DFT results

Crystal, Space group, Method, Result
Hg2NpO4, P-1, r2SCAN+rVV10, Np–O nearest-neighbor distance 1.99 Å; Hg–O nearest-neighbor distance 2.14 Å
La11Y5O24, C2, r2SCAN, Y–O nearest-neighbor distance 2.30 Å; La–O nearest-neighbor distance 2.39 Å
Ca3Rh, "Cmcm, No. 63", r2SCAN+rVV10, Ca–Rh nearest-neighbor distance 2.86 Å
Sn2TeS3, C2/m, r2SCAN+rVV10, Sn–S nearest-neighbor distance 2.58 Å; Sn–Te nearest-neighbor distance 2.88 Å